Sn₅S₄Se₆ (#156); HSE06+D3(BJ); calculated direct band gap: 1.595 eV
InAl₄As₄Sb (#160), biaxially strained by +0.5% in the (0001) plane; r2SCAN; hole conductivity effective mass (directional harmonic mean): 0.261 m_0; energy difference ΔE with respect to the unstrained lattice: 0.561 meV/atom; direction-averaged in-plane stress σ_ip (positive for tension): 0.722 GPa
CrIn₁₂ (#204); PBEsol (remark: not the ground state); mass per unit volume: 7.594 g cm⁻³; average nearest-neighbor distance: 3.074 Å; lattice parameter a: 8.551 Å; mean distance d_avg of the 11 nearest atoms from the In site: 3.196 Å
Sc₂Ir₃PdSi₄ (#115); SevenNet-0 (machine-learned potential); Hill shear modulus: 14.19 GPa; aggregate Young's modulus Y (VRH): 41.41 GPa; elastic stiffness constant C11: 168.5 GPa; elastic stiffness constant C12: 161.4 GPa; elastic stiffness constant C13: 163.9 GPa; elastic stiffness constant C33: 238.5 GPa
TiCo₇ (#187); MACE-MPA-0 (machine-learned potential); B_0: 179 GPa
AuPF₆ (#225); PBEsol; formation energy per atom: -1.9 eV per atom
Ta₆MoW₄Rh (#44); r2SCAN; formation energy per atom: -0.2 eV per atom
SrMgYTaO₆ (#216), using the BaMgYTaO₆ cell parameters; AM05; calculated direct band gap: 3.073 eV
MnZrO₃ (#161), biaxially strained by +1.5% in the (0001) plane; LDA+U; maximum local spin moment: 4.109 μ_B
Ti₄CrMoFe₂ (#123); r2SCAN (remark: doubtful: the cells may be in different spin or electronic states, so their differences needn't come from the stated change); electronic density of states near the Fermi level (within about 0.2 eV): 0.958 states/eV per atom; Hill shear modulus: 72.83 GPa; aggregate Young's modulus Y (VRH): 193.5 GPa; elastic stiffness constant C11: 286.0 GPa; elastic stiffness constant C12: 163.4 GPa; elastic stiffness constant C13: 122.7 GPa
MgZn₃Hg₂Te₆ (#5), under biaxial strain of +1.6% in the (001) plane, other dimensions fixed; PBEsol; hole conductivity effective mass (directional harmonic mean): 0.125 m_0; energy difference ΔE with respect to the unstrained lattice: 4.389 meV/atom; direction-averaged in-plane stress σ_ip (positive for tension): 1.436 GPa
La₂FeAlO₆ (#225); PBEsol (remark: doubtful); net spin moment: 0.1 μ_B/atom